Within r²SCAN+D3(BJ), Sb₈Te₅S₇ (Pm) is found to have an average distance between each S atom and its closest neighbour of 2.525 Å and an average distance between each Te atom and its closest neighbour of 2.852 Å.
Within LDA (VWN), HgO (R3m) (at the lattice parameters of CdO) is found to have a computed energy band gap of 0.00 eV. Experiment gives unstrained HgO (montroydite, Pnma) a band gap of 1.9 eV.
Within PET-OMat-S (machine-learned potential), Ga₂SnTe (I4̄2d) is found to have a lowest q = 0 optical phonon frequency ν_opt (minus sign if imaginary) of 42.09 cm^-1.
Within DFT-LDA, L21 Co₂FeAl (uniaxial strain ε = -1.2% along [001]) is found to have a mean atomic volume of 10.7 Å^3/atom.
Within AFQMC, NaTlSe3 (Cm) is found to have an atomisation energy per atom of 2.740 eV per atom.
Within DFT (PBEsol), Cs₂SrF₄ (I4/mmm) (ε_biax = +1% in the (001) plane) is found to have a mean atomic volume of 23.8 Å^3/atom.
Within PET-MAD-S 1.6+D3(BJ) (machine-learned potential), Sc4Se3STe2 (C2) (-2% biaxial strain in the (010) plane) is found to have a mean atomic volume of 25.3 Å^3/atom.
Within DFT (PBEsol), YScV2O8 (I-4m2) is found to have an electron effective mass m* of 1.08 m_e.